{"compound": "MnRu3Ir2", "space_group": "P2/m", "method": "vdW-DF-C09", "remark": "doubtful: it includes the strain energy of another functional's geometry", "mixing enthalpy with respect to P2/m MnIr5 and P2/m MnRu5 [meV atom⁻¹]": -42.01}